1. Sr2TiSnO6 (space group I4/m), +1% biaxial strain in (001), no Poisson relaxation: rigid-ion Morse (force field) (remark: doubtful) E(ε) − E(0) 2.876 meV per atom, mean biaxial stress (tension positive) 3.516 GPa
2. Si2CN4 (space group Aea2), biaxial ε_∥ = +2%, (001) plane: PBE E(ε) − E(0) 13.56 meV per atom, mean biaxial stress (tension positive) 8.001 GPa
3. W2MoO9 (space group Cmmm), under +1.5% shear between [001] and [010]: PBEsol E(ε) − E(0) 0.608 meV per atom, τ 0.863 GPa
4. ordered InSe0.5S0.5 (space group P-6m2), biaxial ε_∥ = +1.6%, (0001) plane: PBE+D3 E(ε) − E(0) 3.538 meV per atom, mean biaxial stress (tension positive) 1.213 GPa
5. Al2GaP3 (space group Cc), -1.5% biaxial strain in the (001) plane: GFN1-xTB (tight binding) E(ε) − E(0) 4.613 meV per atom, mean biaxial stress (tension positive) -2.392 GPa
6. SrTiO3 (space group Imma), -1.5% uniaxial strain along [100], other dimensions held: rigid-ion Morse (force field) (remark: doubtful) E(ε) − E(0) 2.789 meV per atom, uniaxial normal stress (compression negative) -5.011 GPa
7. WMoS4 (space group P-6m2), +3.6% uniaxial strain along [0001], other dimensions held: LDA E(ε) − E(0) 2.273 meV per atom, uniaxial normal stress (compression negative) 1.308 GPa
8. ordered AgCl0.25I0.75 (space group P3m1), uniaxial [11-20] strain of -1%: PET-MAD-S 1.6+D3(BJ) (machine-learned potential) E(ε) − E(0) 0.172 meV per atom, uniaxial normal stress (compression negative) -0.181 GPa
9. CsCl-type LaHg (space group Pm-3m), +3% biaxial strain in the (001) plane, other dimensions held: CHGNet 0.3.0 (machine-learned potential) E(ε) − E(0) 15.09 meV per atom, mean biaxial stress (tension positive) 2.616 GPa
10. B2 rubidium chloride, biaxial ε_∥ = +1.2%, (110) plane: PBEsol E(ε) − E(0) 0.801 meV per atom, mean biaxial stress (tension positive) 0.422 GPa
11. Ir3Co7 (space group P3m1), +1% biaxial strain in (0001), no Poisson relaxation: PET-OMat-S (machine-learned potential) E(ε) − E(0) 3.919 meV per atom, mean biaxial stress (tension positive) 5.016 GPa
12. RuCoNiSi6 (space group Imm2), under +1.5% shear between [100] and [001]: PET-OMat-S (machine-learned potential) E(ε) − E(0) 0.334 meV per atom, τ 0.519 GPa
13. Hf3CrC2N2 (space group P4mm), +1% biaxial strain in (001), no Poisson relaxation: PET-OMat-S (machine-learned potential) E(ε) − E(0) 3.983 meV per atom, mean biaxial stress (tension positive) 5.336 GPa
14. Ba2TiSnO6 (space group P4/mmm), biaxial ε_∥ = -0.75%, (001) plane: rigid-ion Morse (force field) E(ε) − E(0) 1.252 meV per atom, mean biaxial stress (tension positive) -2.035 GPa
15. TiSe2 (titanium(IV) selenide), two-dimensional structure, both in-plane lattice constants changed by -1%: PET-OMAD-S (machine-learned potential) E(ε) − E(0) 1.495 meV per atom, mean in-plane stress (σ_xx + σ_yy)/2 (negative in compression) -0.704 N/m
16. GeBiSbTe4 (space group R3m), under +1.5% shear between [1-100] and [11-20]: rev-vdW-DF2 E(ε) − E(0) 0.630 meV per atom, τ 0.415 GPa
17. Cd3Se2Te (space group P3m1), under +1.2% shear between [1-100] and [11-20]: bond-order (force field) E(ε) − E(0) 0.247 meV per atom, τ 0.217 GPa
18. GeS2 (germanium disulphide), two-dimensional structure, both in-plane lattice constants changed by +0.8%: SevenNet-l3i5 (machine-learned potential) E(ε) − E(0) 0.919 meV per atom, mean in-plane stress (σ_xx + σ_yy)/2 (negative in compression) 0.443 N/m
19. Pd6GeSi2 (space group P-6), biaxial ε_∥ = +3%, (0001) plane: PBE E(ε) − E(0) 7.904 meV per atom, mean biaxial stress (tension positive) 2.770 GPa
20. CdZnSeTe (space group P3m1), +1% biaxial strain in (0001), no Poisson relaxation: PET-OMat-S (machine-learned potential) E(ε) − E(0) 1.647 meV per atom, mean biaxial stress (tension positive) 0.868 GPa
21. ordered Ta0.5Nb0.5O2 (space group P2_1/c), +3.6% biaxial strain in (100), no Poisson relaxation: r2SCAN (remark: doubtful) E(ε) − E(0) 53.37 meV per atom
22. ordered In0.5Ga0.5N (space group P3m1), uniaxial [11-20] strain of -3%: PBEsol E(ε) − E(0) 7.789 meV per atom, uniaxial normal stress (compression negative) -6.190 GPa
23. double perovskite strontium copper tungstate, +3% uniaxial deformation along [100], cell otherwise fixed: SevenNet-0 (machine-learned potential) E(ε) − E(0) 6.849 meV per atom, uniaxial normal stress (compression negative) 5.474 GPa
24. Ta2Si (ditantalum silicide) (space group I4/mcm), biaxial ε_∥ = +0.5%, (001) plane: PET-OMAD-S (machine-learned potential) E(ε) − E(0) 0.723 meV per atom, mean biaxial stress (tension positive) 1.456 GPa
25. MgPt3N3F3 (space group Pm), biaxial ε_∥ = -1%, (001) plane: PET-MAD-S 1.6 (machine-learned potential) E(ε) − E(0) 3.296 meV per atom, mean biaxial stress (tension positive) -3.920 GPa
26. Hf2Nb2CrN5 (space group R3m), biaxial ε_∥ = -4.5%, (0001) plane: SevenNet-0 (machine-learned potential) E(ε) − E(0) 33.05 meV per atom, mean biaxial stress (tension positive) -10.74 GPa
27. YGaN2 (space group P3m1), +2.4% biaxial strain in the (0001) plane, other dimensions held: PET-OMat-S (machine-learned potential) E(ε) − E(0) 12.62 meV per atom, mean biaxial stress (tension positive) 5.333 GPa
28. ordered Mg0.5Zn0.5Te (space group P3m1), +2% biaxial strain in (0001), no Poisson relaxation: PBE+D3(BJ) E(ε) − E(0) 6.967 meV per atom, mean biaxial stress (tension positive) 1.782 GPa
29. cubic lanthanum aluminium oxide (space group Pm-3m), uniaxial [110] strain of -3%: PBE+D3 E(ε) − E(0) 11.71 meV per atom, uniaxial normal stress (compression negative) -11.71 GPa
30. Pb4GeSeTe4 (space group R3m), -0.8% biaxial strain in the (0001) plane: GFN1-xTB (tight binding) E(ε) − E(0) 0.848 meV per atom, mean biaxial stress (tension positive) -0.591 GPa
31. Nb3Mo3PtAl (space group R3), +2% uniaxial strain along [0001]: PET-OMAD-S (machine-learned potential) E(ε) − E(0) 3.970 meV per atom, uniaxial normal stress (compression negative) 4.002 GPa
32. TiV2NbO8 (space group C2/m), biaxial ε_∥ = -0.5%, (010) plane: PET-OMat-S (machine-learned potential) E(ε) − E(0) 0.487 meV per atom, mean biaxial stress (tension positive) -1.371 GPa